{"compound": "C", "space_group": "Fd-3m", "system": "As on C's site next to As on C's site", "method": "HSE06", "remark": "As_C–As_C(0) is lower with its parts further apart", "(1+/0) defect level above the top of the valence band [eV]": 3.86, "donor ionization energy (1+/0) [eV]": 1.45}
{"compound": "rhombohedral AlLaO3", "system": "Mg-vacancy pair (Mg(Al)–V(Al))", "method": "HSE06", "remark": "the host may rearrange around Mg_Al–v_Al(0); a level of Mg_Al–v_Al may be missing", "(0/2-) defect level above the top of the valence band [eV]": 1.34, "(0/2-) defect level below the bottom of the conduction band [eV]": 4.12}
{"compound": "lithium niobate-type MgO3Ti", "system": "vacancy on the Ti sublattice (V(Ti))", "method": "HSE06", "remark": "further charges may be stable", "(3+/2+) defect level above the top of the valence band [eV]": 1.22, "(3+/2+) defect level below the bottom of the conduction band [eV]": 3.89, "(2+/1+) defect level above the top of the valence band [eV]": 1.23, "(2+/1+) defect level below the bottom of the conduction band [eV]": 3.88}
{"compound": "double perovskite InO6Sr2Ta", "system": "vacancy on the In sublattice (V(In))", "method": "r2SCAN with HSE06 band edges", "(1+/0) defect level above the top of the valence band [eV]": 1.37, "donor ionization energy (1+/0) [eV]": 4.47}
{"compound": "tetragonal barium bismuth oxide Ba4Bi2O", "space_group": "I4mm", "system": "interstitial Bi (Bi(i))", "method": "r2SCAN+rVV10 with HSE06 band edges", "remark": "further charges may be stable", "(3+/1+) defect level above the top of the valence band [eV]": 0.16}
{"compound": "tetragonal intermetallic RuGa3", "space_group": "P42/mnm", "system": "Sn-on-Ga substitution (Sn(Ga)), 8j site at (0.35, 0.35, 0.27)", "method": "HSE06", "(1+/0) defect level above the top of the valence band [eV]": 0.63, "donor ionization energy (1+/0) [eV]": 0.17, "acceptor ionization energy (0/1-) [eV]": 0.70, "(0/1-) defect level below the bottom of the conduction band [eV]": 0.10}
{"compound": "monoclinic lanthanum zinc titanium oxide La2ZnTiO6", "space_group": "P21/c", "system": "Zn antisite on the La site (Zn(La))", "method": "r2SCAN with HSE06 band edges", "(1+/1-) defect level above the top of the valence band [eV]": 0.62}
{"compound": "zeta-Nb2O5", "system": "interstitial Nb (Nb(i))", "method": "r2SCAN with HSE06 band edges", "remark": "further charges may be stable", "(5+/4+) defect level above the top of the valence band [eV]": 3.25, "(5+/4+) defect level below the bottom of the conduction band [eV]": 0.82, "(3+/2+) defect level above the top of the valence band [eV]": 3.37, "(3+/2+) defect level below the bottom of the conduction band [eV]": 0.70, "(2+/1+) defect level above the top of the valence band [eV]": 3.44, "(2+/1+) defect level below the bottom of the conduction band [eV]": 0.63}